First-principles data

[B2GP-PLYP-D3(BJ)//ωB97X-D3(BJ)] the gas-phase dissociative electron attachment e⁻ + SnFCl → SnF⁻ + Cl (remark: not checked against measurements): thermodynamic energy threshold E_thr at 0 K = 2.97 eV
[ωB97M-V//ωB97X-D3(BJ)] O⁻ + B channel in DEA to gaseous BO (remark: not checked against measurements): thermodynamic energy threshold E_thr at 0 K = 6.79 eV
[B2GP-PLYP-D3(BJ)//ωB97X-D3(BJ)] the gas-phase dissociative ionization e⁻ + Mo(CO)4(PF3) → Mo(CO)4 + PF3⁺ + 2 e⁻ (remark: not checked against measurements): thermodynamic energy threshold E_thr at 0 K = 12.90 eV
[PBE0-D3(BJ)//ωB97X-D3(BJ)] gas-phase dissociative electron attachment e⁻ + InCl2(OSiMe3) → InCl2⁻ + OSiMe3 (remark: not checked against measurements): thermodynamic energy threshold E_thr at 0 K = 0.29 eV
[CCSD(T)//ωB97X-D3(BJ)] F atom elimination from CoF₄ upon gas-phase electron capture to leave the CoF₃⁻ anion (remark: not checked against measurements; a large triples correction): thermodynamic energy threshold E_thr at 0 K = -2.05 eV
[ωB97M-V//ωB97X-D3(BJ)] gas-phase dissociative electron attachment e⁻ + ZrCpF → ZrCp⁻ + F (remark: not checked against measurements; spin-contaminated): thermodynamic energy threshold E_thr at 0 K = 6.29 eV
[B2GP-PLYP-D3(BJ)//ωB97X-D3(BJ)] the gas-phase dissociative electron attachment e⁻ + OF → O + F⁻ (remark: not checked against measurements): thermodynamic energy threshold E_thr at 0 K = -1.33 eV
[PBE0-D3(BJ)//ωB97X-D3(BJ)] gas-phase ion-pair formation e⁻ + ZrCl2(OiPr) → ZrCl(OiPr)⁺ + Cl⁻ + e⁻ (remark: not checked against measurements): thermodynamic energy threshold E_thr at 0 K = 8.09 eV
[ωB97M-V//ωB97X-D3(BJ)] gas-phase ion-pair formation e⁻ + As(vinyl) → As⁻ + C2H3⁺ + e⁻ (remark: not checked against measurements): thermodynamic energy threshold E_thr at 0 K = 10.54 eV
[B2GP-PLYP-D3(BJ)//ωB97X-D3(BJ)] gas-phase ion-pair formation e⁻ + WCl5(OMe2) → WCl4(OMe2)⁺ + Cl⁻ + e⁻ (remark: not checked against measurements): thermodynamic energy threshold E_thr at 0 K = 6.66 eV
[r2SCAN-D4//ωB97X-D3(BJ)] the gas-phase dissociative electron attachment e⁻ + NbO(OMe)2 → NbO(OMe)⁻ + OCH3 (remark: not checked against measurements; a ground state's spin is unsure): thermodynamic energy threshold E_thr at 0 K = 3.68 eV
[CCSD(T)//ωB97X-D3(BJ)] the gas-phase dissociative electron attachment e⁻ + S(O)H2 → H2S + O⁻ (remark: not checked against measurements): thermodynamic energy threshold E_thr at 0 K = 1.28 eV